HSE06 on r2SCAN geometries run on amorphous In-Zn oxide (In:Zn = 1:2), O atom (bonded to 4 Zn; 3.01 Å from the defect) at an O vacancy holding one H (charge -1; as H on metal; the missing O was bonded to 2 In and 2 Zn; nearest metals Zn at 1.9 Å, In at 1.9 Å, Zn at 2.4 Å, In at 2.6 Å and Zn at 3.0 Å) (remark: such values missed their lab check; a learned potential made the glass; it may ionize in a larger cell; metals trap two of the electrons, and in HSE06 such forms are almost never as stable as charge +1) finished: quadrupole coupling C_Q of ¹⁷O = -3.85 MHz